DFT results

formula	theory	remark	adsorption energy from the free atom (negative if bound) [eV]
single adsorbed manganese atom on (100)-oriented copper strained 1.5% in biaxial tension	r²SCAN+rVV10	this method missed its lab check on metal adatoms	-2.840
single titanium adatom on silver (111) subjected to 1.5% in-plane biaxial compression	RPBE	the same calculation in r2SCAN+rVV10 missed its lab check on metal adatoms	-2.096